Computed values

Within transition-state theory on r2SCAN+rVV10, tricarbonyl(trimethylenemethane)ruthenium adsorbed on a full inhibitor layer of octylphosphonic acid (bound by OctPO3H2 → PC8H18O3* + ½ H2; 5.4 per nm²), less one molecule per cell, on bare Cu(111) (1.48 nm² cell, gas at 10 Pa) (remark: not checked against measurements; the reference layer relaxed to a lower form; with estimated vibrations) is found to have a lg θeq for molecular adsorption at 250 °C, with no reactions considered of -11.0.
The reaction SiMe3(NMe2) → SiMe3* + NMe2* (SiMe3(NMe2) = (dimethylamino)trimethylsilane) on bare β-Mo2N(001) (cell footprint 1.44 nm²) was studied in RPBE//r2SCAN+rVV10 (remark: r2SCAN+rVV10 missed its lab check on barriers; its electronic state is in doubt; r2SCAN+rVV10's magnetism here may be an artefact; the path was followed in a higher electronic state; the slab has a lower form), where its reaction barrier from the adsorbed state equals 1.21 eV and its transition-state energy referenced to the reactants at infinite separation equals 1.73 eV.
Within transition-state theory on r2SCAN+rVV10, the reaction O-H* + HfCl4 → O-HfCl3* + HCl at a full inhibitor layer of methanethiol (bound by MeSH + OH* → CH3S* + H2O; 3.3 per nm²) on a-HfO₂ with an OH site density of 6.7 sites/nm² (1.19 nm² surface unit cell, gas-phase pressure of 10 Pa) (remark: not checked against measurements; one patch of a glass that a learned potential made; with estimated vibrations) is found to have an Arrhenius Ea of the reaction from the adsorbed state at 250 °C of 0.53 eV, a log10 A (s⁻¹), reaction from the adsorbed state, 250 °C of 13.1, a common logarithm of the forward reaction rate coefficient (per second, from the adsorbed state) at 250 °C of 8.0, a log10 of the reverse rate constant in s⁻¹ at 250 °C of 6.6, a kB T² d ln k_des/dT for the gaseous product at 250 °C of 0.37 eV and a log10 of the attempt frequency for desorption of the volatile product in s⁻¹ at 250 °C of 14.2.
Within transition-state theory on r2SCAN+rVV10, the reaction Mo(C6H6)2 → Mo(C6H6)* + C6H6 on O-terminated TiN(111) with 1 ML O on the sites of the next N layer and H on 1/3 of the O atoms (0.93 nm² surface unit cell, gas-phase pressure of 10 Pa) (remark: this method missed its lab check on sticking probabilities; a lower path may exist; a structure isn't fully relaxed) is found to have an Arrhenius Ea of the reaction from the adsorbed state at 250 °C of 1.75 eV, a log10 A (s⁻¹), reaction from the adsorbed state, 250 °C of 13.5, a common logarithm of the forward reaction rate coefficient (per second, from the adsorbed state) at 250 °C of -3.3, a log10 of the reverse rate constant in s⁻¹ at 250 °C of 2.3 and a decadic logarithm of the reaction probability per incident molecule at 250 °C of -11.4.
The reaction MoF6 → MoF5* + F* (opening one of the surface's Si-N bonds) on β-Si₃N₄(0001) with Si-H and NH surface densities of 6.0 and 6.0 nm⁻² (cell footprint 1.50 nm²) was studied in optB88-vdW//r2SCAN+rVV10 (remark: not checked against measurements), where its energy change of reaction from isolated reactants to adsorbed products equals 0.12 eV.
Within r2SCAN+rVV10, the reaction MoO2Cl2 → MoO2Cl* + Cl* at a full inhibitor layer of bis(dimethylamino)dimethylsilane (bound by SiMe2(NMe2)2 → SiC4H12N* + C2H6N*; 1.3 per nm²), less one molecule per cell, on bare C54-phase TiSi₂(001) (cell footprint 1.57 nm²) (remark: not checked against measurements; other bonds change too; the slab has a lower form) is found to have an energy change of reaction from isolated reactants to adsorbed products of -6.44 eV.
Tricarbonyl(trimethylenemethane)ruthenium adsorbed on a full inhibitor layer of (3-aminopropyl)triethoxysilane (bound by APTES → SiC9H22NO3* + ½ H2; 1.3 per nm²) on pristine Ru(0001) (cell footprint 1.57 nm²) was studied in rev-vdW-DF2//r2SCAN+rVV10 (remark: not checked against measurements; it binds more strongly between the inhibitors), where its adsorption energy for molecular (undissociated) adsorption, negative if favorable equals -0.48 eV.
Within transition-state theory on ωB97M-V//r2SCAN+rVV10, trimethylgallium adsorbed on a full inhibitor layer of (dimethylamino)trimethylsilane (bound by SiMe3(NMe2) + H* → SiC3H9* + C2H7N; 2.8 per nm²) on a-SiO₂ with an OH site density of 4.1 sites/nm² (cell footprint 1.45 nm²) (remark: not checked against measurements; one patch of a glass that a learned potential made; the slab has a lower form; with estimated vibrations) is found to have an Arrhenius activation energy Ea,des for desorption of the intact molecule, T = 250 °C of 0.51 eV, a lg(k_des/s⁻¹), molecular desorption, T = 150 °C of 10.0, a lg(k_des/s⁻¹), molecular desorption, T = 250 °C of 11.2 and a lg(k_des/s⁻¹), molecular desorption, T = 350 °C of 12.0.
Within optB88-vdW//r2SCAN+rVV10, the reaction Ru(EtCp)2 → C14H17Ru* + H* (by C-H scission, on the surface's metal atoms; Ru(EtCp)2 = bis(ethylcyclopentadienyl)ruthenium) at a full inhibitor layer of (dimethylamino)trimethylsilane (bound by SiMe3(NMe2) → SiC3H9* + C2H6N*; 1.2 per nm²), less one molecule per cell, on W(110), with half a layer of O in threefold hollows (2×1) (1.70 nm² cell) (remark: not checked against measurements) is found to have a transition-state energy referenced to the reactants at infinite separation of -0.42 eV, a reaction barrier from the adsorbed state of 0.91 eV, a shift of the transition-state energy by the inhibitor, inhibited less uninhibited surface, each at its best site of -0.01 eV and an energy change of reaction from isolated reactants to adsorbed products of -1.02 eV.
Within optB88-vdW//r2SCAN+rVV10, the reaction Ru(tmm)(CO)3 → Ru(tmm)(CO)2* + CO (Ru(tmm)(CO)3 = tricarbonyl(trimethylenemethane)ruthenium) at a full inhibitor layer of butylphosphonic acid (bound by BuPO3H2 + OH* → PC4H10O3* + H2O; 3.4 per nm²), less one molecule per cell, on amorphous MoO₃ with an OH density of 4.1 nm⁻², as a model of native Mo oxide (cell footprint 1.46 nm²) (remark: not checked against measurements; a structure isn't fully relaxed; from a constrained structure, not a true saddle; one patch of a glass that a learned potential made; the reference layer relaxed to a lower form) is found to have a transition-state energy referenced to the reactants at infinite separation of 1.37 eV, a reaction barrier from the adsorbed state of 2.25 eV and a shift of the transition-state energy by the inhibitor, inhibited less uninhibited surface, each at its best site of 0.89 eV.
Within transition-state theory on optB88-vdW//r2SCAN+rVV10, the reaction O-H* + SiMe2Cl2 → O-SiMe2Cl* + HCl (SiMe2Cl2 = dichlorodimethylsilane) on a-Al₂O₃ with an OH site density of 7.2 sites/nm² (1.11 nm² surface unit cell, gas-phase pressure of 10 Pa) (remark: r2SCAN+rVV10 missed its lab check on sticking probabilities; a lower path may exist; an adduct forms first, over the path's highest saddle; one patch of a glass that a learned potential made; the adsorbed product is no minimum; the slab has a lower form) is found to have a common logarithm of the net per-site reaction rate in s⁻¹ at 150 °C, competition from other reactions ignored of 1.9, a common logarithm of the net per-site reaction rate in s⁻¹ at 250 °C, competition from other reactions ignored of 1.3, a common logarithm of the net per-site reaction rate in s⁻¹ at 350 °C, competition from other reactions ignored of 0.9 and a common logarithm of the net per-site reaction rate in s⁻¹ at 450 °C, competition from other reactions ignored of 0.7.
The reaction N-H* + MoOCl4 → N-MoOCl3* + HCl on Si(100)-(2×1), with one NH2 and one H on each dimer, and every NH2 on the same side of the row (1.18 nm² cell, gas at 10 Pa) was studied in transition-state theory on r2SCAN+rVV10 (remark: not checked against measurements; the adsorbed by-product has given its proton to another atom), where its kB T² d ln k_des/dT for the gaseous product at 250 °C equals 1.07 eV, its log10 of the attempt frequency for desorption of the volatile product in s⁻¹ at 250 °C equals 17.0 and its log10(k_des/s⁻¹) of the gaseous product at 250 °C equals 6.6.